crystal & case & theory & remark & log₁₀ of the forward rate constant k$_{f}$ (s⁻¹) at 200 °C & log₁₀ of the forward rate constant k$_{f}$ (s⁻¹) at 300 °C & log₁₀ of the forward rate constant k$_{f}$ (s⁻¹) at 400 °C & log₁₀(k_−1/s⁻¹), reverse step, per site with θ = 1 for each reacting adsorbate, T = 300 °C \\
\hline
the reaction N2H4* → 2 NH2* on Ru(0001) precovered with 9.8 CO per nm² & 1.02 nm² cell & harmonic transition-state theory on optB88-vdW//rev-vdW-DF2 & the same calculation in rev-vdW-DF2 missed its lab check on clean surfaces' barriers & 6.7 & 7.9 & 8.8 & -3.1 \\